Si3Ge (space group P-4m2) in which Te replaces 2.08% of the Si atoms (7.5×10²⁰ cm⁻³), ordered alloy, periodic array of neutral dopants, site beside 2 Si and 2 Ge, at the undoped r2SCAN lattice, site symmetry mm2, no spin-orbit coupling by LAK on r2SCAN geometries (remark: not checked against measurements; another form is close in energy, and other methods may prefer it; the sampled k-points may miss some valleys) => E_F − E_C (undoped host with the same number of electrons in jellium) 0.492 eV
a-SiO2 slab with 4.1 surface OH per nm², reaction O-H* + RuCp2 → O-Ru(C5H5)* + CpH (RuCp2 = bis(cyclopentadienyl)ruthenium) at a full inhibitor layer of acetic acid (bound by AcOH + OH* → C2H3O2* + H2O; 3.4 per nm²), less one molecule per cell,, 1.45 nm² supercell, gas pressure 10 Pa by transition-state theory on ωB97M-V//r2SCAN+rVV10 (remark: not checked against measurements; one patch of a glass that a learned potential made; the slab has a lower form; with estimated vibrations) => Arrhenius activation energy of the surface reaction starting from the adsorbed state at 250 °C 2.58 eV, log10 of the surface reaction rate constant relative to the adsorbed state, k in s⁻¹, T = 250 °C -13.3, log10 of the rate constant of the reverse reaction in s⁻¹ at 250 °C 2.6, Arrhenius activation energy for product desorption into the gas phase at 250 °C 1.05 eV, log10(k_des/s⁻¹) of the gaseous product at 250 °C 7.9, log10 γ (γ = reaction probability per collision) at 250 °C -23.9
the gas-phase oxidative addition Rh(C2H4)Cp + CH4 → RhH(C2H4)(CH3)Cp by ωB97X-D3(BJ) => Hirshfeld atomic charge q(Rh) in the product 0.37 e
B_i at the Al3Sc(111)/TiN(111) CSL interface (Ti-terminated TiN), A = 0.87 nm² per solute, coincidence lattice of 1:4 surface meshes, azimuthal rotation 0°, TiN strained by -3.4% and -3.4% by GGA-PBEsol (remark: the same calculation in r2SCAN missed its lab check; an idealized interface, with no sites tried inside the TiN; the conductor would break within itself first) => Rice-Wang strengthening energy per solute atom (positive = strengthening, negative = embrittling), solute remaining on the Al3Sc surface -0.27 eV
gas-phase SiBr2 fragmenting into SiBr and atomic bromine by r2SCAN-D4//ωB97X-D3(BJ) (remark: not checked against measurements) => BDE(0 K) 3.72 eV
uncovered Mo(110) vs. NH2/NH-terminated amorphous Si3N4 (4.3 and 4.3 per nm² respectively), initial uptake of MoCl5 after the inhibitor benzenethiol (100 Pa; a full layer wherever it stays), precursor pressure at the surface 10 Pa by transition-state theory on r2SCAN+rVV10 (no better than guessing on published processes) (remark: this method missed its lab check on sticking probabilities; first steps on ideal surfaces, not a film's selectivity; one patch of a glass that a learned potential made; the slab has a lower form; this approach missed its lab check on selectivity; uptake on Mo(110) may be too high; uptake on Si3N4 may be too high) => log10 uptake rate on Mo(110) minus log10 uptake rate on Si3N4 at 250 °C 0.0, log10 uptake rate on Mo(110) minus log10 uptake rate on Si3N4 at 400 °C 0.1
bare Cu(111), surface Cu atom (bonded to 9 Cu, and to Ga of the adsorbate; level with the adsorbate-free surface's top heavy atom; one of 3 alike) beside intact adsorbed GaCl, coverage 1.14 per nm² by r2SCAN on r2SCAN+rVV10 geometries => Cu Bader charge (ground state) -0.09 e, Bader charge of Cu with the core hole (hole charge included) 0.40 e
Pca2₁ HfO2 with 6.25% Ti on the cation sites, (001) film, ε_xx = ε_yy = -2%, single SQS cell (Hf30Ti2O64) by r2SCAN+rVV10 => volume/cation 31.93 Å^3, average polar distortion amplitude per anion, measured from the fluorite positions 0.303 Å, half the trace of the in-plane stress tensor (tensile positive) -10.4 GPa